DFT results

[LDA] Y2ScGaN4 in Pmmm (remark: doubtful: it includes the strain energy of another functional's geometry): total energy with respect to the Pmm2-ordered phase = 69.94 meV per atom
[HSE06] In4AsSb3 in Fmm2 (remark: doubtful: it includes the strain energy of another functional's geometry): total energy with respect to the Pmm2-ordered phase = -2.686 meV per atom
[PBEsol] InGaPAs in I-4m2: total energy with respect to the Pmm2-ordered phase = 9.694 meV per atom
[PBE0] Zn3HgSe4 (zinc mercury selenide) in Fmm2, Aem2 atomic arrangement (remark: doubtful: it includes the strain energy of another functional's geometry): total energy with respect to the Pmm2-ordered phase = -3.017 meV per atom
[PBE0] HgCdSSe in P2221 (remark: doubtful: it includes the strain energy of another functional's geometry): total energy with respect to the Pmm2-ordered phase = -0.009 meV per atom
[HSE06] Ti2SSe3 in Cm (remark: doubtful: it includes the strain energy of another functional's geometry): total energy with respect to the Pmm2-ordered phase = -4.780 meV per atom
[HSE06] CaSnCd2O4 in P1 (remark: doubtful: it includes the strain energy of another functional's geometry): total energy with respect to the Pmm2-ordered phase = -20.77 meV per atom
[PBEsol] BeZnSeTe in P2221: total energy with respect to the Pmm2-ordered phase = -1.023 meV per atom